Simulation summary

Ni₇InAs₂ (#139) by r²SCAN => heat of formation -0.17 eV per atom